Task: estimate the r²SCAN result for Nb3MoAs6 [Cm, No. 8].
Answer: density of states within about 0.2 eV of the Fermi energy 0.363 states/eV per atom

Q: What does PBEsol give for CuZnO2 [P3m1, No. 156] (-2% uniaxial strain along [1-100])?
A: The density of states within about 0.2 eV of the Fermi energy is 0.655 states/eV per atom, the average Fermi velocity is 2.215 10⁵ m/s and the strain energy is 1.499 meV/atom.

Task: estimate the LDA result for cubic TiC (+1% uniaxial strain along [110]).
Answer: density of states within about 0.2 eV of the Fermi energy 0.155 states/eV per atom and average Fermi velocity 5.398 10⁵ m/s

Task: estimate the LDA result for TiPt2S2Se4 [P-3m1, No. 164] (+1% biaxial strain in the (0001) plane).
Answer: density of states within about 0.2 eV of the Fermi energy 0.326 states/eV per atom

Q: What does PBEsol give for RuRh4Ni [Amm2, No. 38]?
A: The density of states within about 0.2 eV of the Fermi energy is 1.532 states/eV per atom, the spin polarization near EF is -2.26 % and the largest local magnetic moment (spin contribution) is 0.194 Bohr magnetons.

Task: estimate the rev-vdW-DF2 result for MoReS3Se [P3m1, No. 156] (remark: doubtful: the average over energy may be far from the value at the Fermi level itself, and can even change the other way).
Answer: density of states within about 0.2 eV of the Fermi energy 0.554 states/eV per atom

Q: What does HSE06 give for alpha-MoB2 [P6/mmm]?
A: The density of states within about 0.2 eV of the Fermi energy is 0.389 states/eV per atom and the average Fermi velocity is 8.001 10⁵ m/s.

Task: estimate the OFR2 result for Pd4Cu3Sn2 [C2/m, No. 12] (+2% biaxial strain in the (100) plane).
Answer: density of states within about 0.2 eV of the Fermi energy 0.298 states/eV per atom

Task: estimate the r²SCAN+rVV10 result for Ru2CoAl2 [I4/mmm].
Answer: density of states within about 0.2 eV of the Fermi energy 0.347 states/eV per atom, spin polarization near EF -2.06 % and largest local magnetic moment (spin contribution) 2.274 Bohr magnetons

Q: What does HSE12 give for VRe7 [P4/mmm, No. 123]?
A: The density of states within about 0.2 eV of the Fermi energy is 0.506 states/eV per atom.

Task: estimate the HSE06 result for Au5Al [P4/mmm, No. 123] (+1.6% biaxial strain in the (001) plane, other dimensions held) (remark: doubtful: it relaxed to a cell whose proportions differ from the given one's by over 8%).
Answer: density of states within about 0.2 eV of the Fermi energy 0.241 states/eV per atom, strain energy 7.283 meV/atom and average in-plane stress (tensile positive) 4.183 GPa

Task: estimate the PBEsol result for V2WGe2 [P4/mbm].
Answer: density of states within about 0.2 eV of the Fermi energy 0.888 states/eV per atom, Hill shear modulus 86.10 GPa, polycrystalline Young's modulus (Hill) 226.5 GPa, elastic constant C11 305.8 GPa, elastic constant C12 204.8 GPa and elastic constant C13 148.9 GPa

Task: estimate the PBEsol result for Ti2GaC [R3m] (-2% uniaxial strain along [1-100]).
Answer: density of states within about 0.2 eV of the Fermi energy 0.332 states/eV per atom, average Fermi velocity 4.263 10⁵ m/s, strain energy 5.102 meV/atom and tension-positive uniaxial stress -6.098 GPa

Task: estimate the BEEF-vdW result for YScGe [I4/mmm, No. 139] (on the lattice of YNbGe).
Answer: density of states within about 0.2 eV of the Fermi energy 1.354 states/eV per atom

Task: estimate the LDA result for RhCu2Al4 [Cmmm, No. 65] (+1% biaxial strain in the (001) plane).
Answer: density of states within about 0.2 eV of the Fermi energy 0.240 states/eV per atom

Q: What does r²SCAN+D3(BJ) give for ZrTi2Se6 [C2/m, No. 12] (+1% biaxial strain in the (001) plane)?
A: The density of states within about 0.2 eV of the Fermi energy is 0.108 states/eV per atom, the strain energy is 0.775 meV/atom and the average in-plane stress (tensile positive) is 0.643 GPa.